Calculations on W$_{2}$Nb$_{2}$Se$_{7}$Te (Pm, no. 6) (+1.5% (001) biaxial strain) with r2SCAN+D3(BJ) yield an atomic volume of 22.4 Å³/atom. With GGA-PBEsol, we obtain for BiScO3 (Pm-3m) (on the lattice of BiRuO3) a ⟨d$_{NN}$⟩ of 2.124 Å and a ⟨d⟩ from the Sc site to its 6 NNs of 1.961 Å. With GGA-PBEsol, we obtain for Ta$_{3}$W$_{2}$Pt$_{5}$ (P4/mmm, no. 123) (-1.5% (001) biaxial strain) a DOS near E$_{F}$ (about ±0.2 eV) of 0.684 states/eV per atom, a strain-induced change in total energy of 11.44 meV/atom and a half-trace of the in-plane stress tensor (compression negative) of -7.452 GPa. Calculations on Ba$_{3}$TiO$_{5}$ (I4/mcm, no. 140) (under an applied pressure of 4 GPa) with GGA-PBE (remark: doubtful) yield an electron band mass of 1.35 m₀. Calculations on Fe2CoNi (Pmmm) (+0.5% uniaxial strain along [010]) with DFT-LDA (remark: doubtful) yield a strain-induced change in total energy of 0.247 meV/atom and a uniaxial stress σ (positive in tension) of 1.141 GPa. With r²SCAN, we obtain for W$_{4}$S$_{3}$Se$_{5}$ (P3m1, no. 156) (P3m1 atomic arrangement with 15% mixed pairs) (remark: doubtful: it includes the strain energy of another functional's geometry) an energy per atom referenced to the P3m1-ordered phase with 30% unlike pairs of 1.399 meV/atom. Calculations on Ge$_{2}$SSe$_{3}$ (C2, no. 5) with GGA-PBEsol yield a harmonic average of the effective mass of holes over crystal directions of 0.446 m₀. Calculations on AgLaNCl (R3m, no. 160) (+3% (0001) biaxial strain) with WC yield an atomic volume of 20.3 Å³/atom.